{"compound": "amorphous Si3N4 at surface coverages of 4.3 nm⁻² for NH2 and 4.3 nm⁻² for NH", "system": "band of the rock of NH2 bonded to Si (the lower in wavenumber of 2 such; one mode per cell) at the reacting site after the step N-H* + HfCl4 → N-HfCl3* + HCl, 1.2 nm² per periodic cell", "method": "PBEsol", "remark": "not checked against measurements; one small patch, and a learned potential made the glass; the product may have lower forms", "infrared intensity I⊥ (per cell, field perpendicular to the surface plane) [km/mol]": 4.8}
{"compound": "α-cristobalite SiO2(101) slab bearing 4.9 single silanols (≡Si-OH) per square nanometer of surface", "system": "band of the Hf-O stretch of OH bonded to Hf (mixed with the bend of OH bonded to Hf; one mode per cell) at the reacting site after the step Hf-O-H* + SiMe3(NMe2) → Hf-O-SiMe3* + HNMe2 (earlier: HfCl4 binds at O-H and loses Cl as HCl, then H2O replaces the grafted group's Cl with OH, releasing HCl (three times)), 1.6 nm² per periodic cell", "method": "PBEsol", "remark": "not checked against measurements; another conformer than in r2SCAN+rVV10; a dipole slope is far from the other methods'; the product may have lower forms; rough, from few k-points", "absolute IR intensity A per cell (E ∥ surface, both directions summed) [km/mol]": 130}
{"compound": "hydroxylated α-Al2O3(0001), with 15.3 bridging OH per nm²", "system": "band of the Al-O stretch of OH bonded to two Al (3 modes per cell) at the reacting site after the step O-H* + HfBr4 → O-HfBr3* + HBr, 1.4 nm² cell", "method": "rev-vdW-DF2", "remark": "not checked against measurements; the product may have lower forms; less sure, as it couples to atoms that were held", "infrared intensity I⊥ (per cell, field perpendicular to the surface plane) [km/mol]": 7.3}
{"compound": "H/Si(111) (H-capped everywhere but the reacting site)", "system": "band of the scissor of BH2 bonded to Si (one mode per cell) at the reacting site after the step BH3(g) → BH2* + H* (at two neighbouring top atoms (bare Si and bare Si)), 1.2 nm² per periodic cell", "method": "r²SCAN+rVV10", "remark": "not checked against measurements; the product may have lower forms", "infrared intensity I⊥ (per cell, field perpendicular to the surface plane) [km/mol]": 9.6}
{"compound": "Ge(001)-2×1 with adsorbed H on all spectator sites", "system": "band of the symmetric Ge-B stretch of BH2 bonded to two Ge (one mode per cell) at the reacting site after the step B2H6(g) → BH3* + BH3(g) (at the two atoms of one dimer (bare Ge and bare Ge)), 2.6 nm² per periodic cell", "method": "r²SCAN+rVV10", "remark": "not checked against measurements; the product may have lower forms", "infrared intensity I⊥ (per cell, field perpendicular to the surface plane) [km/mol]": 0.8}
{"compound": "hydroxylated m-HfO2(-111) (2.3 terminal OH and 2.3 μ-OH per nm²)", "system": "band of the O-H stretch of OH bonded to Hf (one mode per cell) at the reacting site before the step O-H* + ZrCl4 → O-ZrCl3* + HCl, 1.3 nm² per periodic cell", "method": "PBEsol", "remark": "not checked against measurements", "infrared intensity I⊥ (per cell, field perpendicular to the surface plane) [km/mol]": 10}
{"compound": "Rh(111) with no preadsorbed species", "system": "band of the symmetric C-H stretch of CH3 bonded to C (the higher in wavenumber of 2 such; one mode per cell) at the reacting site after the step ZnEt2 → ZnEt* + Et*, 1.0 nm² per periodic cell", "method": "rev-vdW-DF2", "remark": "not checked against measurements; the product may have lower forms", "infrared intensity I⊥ (per cell, field perpendicular to the surface plane) [km/mol]": 0.7}
{"compound": "Ru(0001) with no preadsorbed species", "system": "band of the C-C stretch of CH bonded to two C and Ru (mixed with the bend of CH bonded to two C and Ru; the 2nd highest in wavenumber of 5 such; 2 modes per cell) at the reacting site after the step RuCp2 → Ru(C5H5)* + C5H5*, 1.0 nm² per periodic cell", "method": "PBEsol", "remark": "not checked against measurements; the product may have lower forms", "infrared intensity I⊥ (per cell, field perpendicular to the surface plane) [km/mol]": 0.0}
{"compound": "OH-terminated amorphous InGaZnO4 (6.9 OH nm⁻²)", "system": "band of the umbrella of CH3 bonded to C (mixed with the wag of CH2 bonded to C and N; 2 modes per cell) at the reacting site before the step O-H* + O-SiH2(NEt2)* → (O)2SiH2* + HNEt2 (earlier: SiH2(NEt2)2 binds at O-H and loses NEt2 as HNEt2), 1.2 nm² per periodic cell", "method": "r²SCAN+rVV10", "remark": "not checked against measurements; one small patch, and a learned potential made the glass", "infrared intensity I⊥ (per cell, field perpendicular to the surface plane) [km/mol]": 0.7}
{"compound": "Mo(110) with no preadsorbed species", "system": "band of the umbrella of CH3 bonded to O (one mode per cell) at the reacting site before the step OMe* → O* + CH3* (earlier: OMe is adsorbed alone), 1.1 nm² per periodic cell", "method": "r²SCAN+rVV10", "remark": "not checked against measurements", "infrared intensity I⊥ (per cell, field perpendicular to the surface plane) [km/mol]": 3.9}
{"compound": "H-passivated diamond(111) with a single H on each top-layer C", "system": "band of the C-H stretch of CH bonded to three C (16 modes per cell), 0.9 nm² per periodic cell", "method": "rev-vdW-DF2", "remark": "not checked against measurements", "infrared intensity I⊥ (per cell, field perpendicular to the surface plane) [km/mol]": 210}